DFT results

compound & symmetry & case & theory & remark & CBM effective mass [m_e] & observed \\
\hline
ZnO & - & - & GLLB-SC & - & 0.24 & electron mass = 0.28 m_e (density-of-states) \\
ZrSiN$_2$O & P2$_1$ & - & GGA-PBE & doubtful & 2.66 & - \\
HfGeO4 & P-421m & - & AM05 & - & 0.41 & - \\
In$_2$SeS & Pm & -1.2% equibiaxial strain in (001) & PBE+D3(BJ) & - & 0.12 & - \\
Al$_2$CS & R3m & -3.6% equibiaxial strain in (0001) & GGA-PBEsol & - & 0.30 & - \\
ScCu$_2$AlO$_4$ & C2/m & +0.5% equibiaxial strain in (001) & GGA-PBEsol & - & 0.65 & - \\
Cu$_2$InAlO$_4$ & P2/m & - & DFT-LDA & - & 0.57 & - \\
Sc3In2AlN6 & Cm & - & GGA-PBEsol & - & 0.51 & - \\